First-principles data

At the PET-MAD-S 1.6 (machine-learned potential) level, TaNbN2 (P-6m2, No. 187) shows a formation energy from the elements of -1.31 eV/atom.
At the r²SCAN level, Ti2HfCN2 (P3m1, No. 156) shows a formation energy from the elements of -1.68 eV/atom.
According to r2SCAN+D3(BJ), LiCuS (P63/mmc, No. 194) has a formation energy from the elements of -0.85 eV/atom.
At the rVV10 level, NbW3Se8 (Pmm2, No. 25) shows a formation energy from the elements of -0.54 eV/atom.
According to r²SCAN, SnPb2Si3Ge6 (P31m) has a formation energy from the elements of 0.21 eV/atom.
At the r2SCAN+SOC level, YRu2P2 (I4/mmm, No. 139) (remark: doubtful: it includes the strain energy of another functional's geometry) shows a formation energy from the elements of -1.14 eV/atom.
At the GGA-PBE level, CuZnS4 (P21/c, No. 14) shows a formation energy from the elements of -0.22 eV/atom.
According to GGA-PBEsol, CoCu5S8 (R-3m, No. 166) has a formation energy from the elements of -0.19 eV/atom.